Simulation summary

| Compound | Symmetry | System | measured | Method | Remark | Result |
|---|---|---|---|---|---|---|
| LiTlZnSe2 | P3m1 | - | - | LAK | doubtful: it includes the strain energy of another functional's geometry | E_form -0.9 eV atom⁻¹ |
| aluminium antimonide (AlSb) | P42/mnm | - | AlSb (F-43m): density = 4218 kg/m³ (298 K) | hybrid DFT (HSE06) | - | lattice parameter a 7.521 Å; lattice constant c 4.373 Å; calculated density 3.994 g cm⁻³; nearest-neighbor distance averaged over all atoms 2.659 Å; average distance between Al and its 4 nearest neighbours 2.676 Å |
| HfZr2Ga2 | P4/mbm | zinc at the gallium position (Zn_Ga), 1 in 12 | - | r2SCAN+SOC | doubtful: it includes the strain energy of another functional's geometry | substitution energy 1.1 eV |
| MnPd14Cu | P4/mmm | - | - | N12 | - | DOS within ~0.4 eV of EF 1.427 states/eV per atom; near-EF spin polarization 3.39 %; maximum spin magnetic moment on a single atom 3.805 μB |